First-principles data

At the DFT (r2SCAN) level, the (0001) face of C40 NbSi2 (P6_222) (13.1 Å thick) shows a D(E) averaged from about 0.2 eV below to about 0.2 eV above EF of 0.609 states/eV per atom. According to HSE12, the (110) face of C54 TiGe2 (Fddd) (6.5 Å thick) has a D(E) averaged from about 0.2 eV below to about 0.2 eV above EF of 0.334 states/eV per atom. At the HSE12 level, a (001) slab of Pd4Au5 (≈12-Å-thick layer, film plane {100} in the underlying cubic frame, outermost Au exchanged for Cu) shows a D(E) averaged from about 0.2 eV below to about 0.2 eV above EF of 0.242 states/eV per atom. At the DFT (r2SCAN) level, the (100) face of orthorhombic Mo3CoNi2Si3 (Imm2) (7.4 Å thick) shows a D(E) averaged from about 0.2 eV below to about 0.2 eV above EF of 0.704 states/eV per atom.